## SnTiO₄ in Cmmm, #65
MACE-MPA-0+D3(BJ) (machine-learned potential) results
volume per atom: 11 Å3/atom